WC predicts that PtGeO (Pca2_1, No. 29) (remark: doubtful: it includes the strain energy of another functional's geometry) has an energy of formation of -0.84 eV per atom.
AM05 predicts that LaRh2Si2N (I4/mmm) (remark: doubtful: it includes the strain energy of another functional's geometry) has an energy of formation of -1.19 eV per atom.
r²SCAN gives ordered RuCoCuAl0.5Ga0.5 (P4mm, No. 99) (superlattice, 2/2 stacking) (remark: doubtful) an energy of formation of -0.01 eV per atom.
LAK predicts that Cs2Pb2AsP (R3m) (1 + 1 superlattice) has an energy of formation of -0.43 eV per atom.
PBEsol predicts that CdCoLa2Mg (P4/mmm, No. 123) has an energy of formation of -0.16 eV per atom.
WC gives GaMgYLa (P4mm, No. 99) (remark: doubtful: it includes the strain energy of another functional's geometry) an energy of formation of -0.34 eV per atom.
MACE-MPA-0 (machine-learned potential) predicts that Cu2Cs3I (P4/mmm, No. 123) has an energy of formation of -0.24 eV per atom.
PET-MAD-S 1.6 (machine-learned potential) gives SnInPt2Ba2Ge4 (P4mm, No. 99) (superlattice, 2/2 stacking) an energy of formation of -0.67 eV per atom.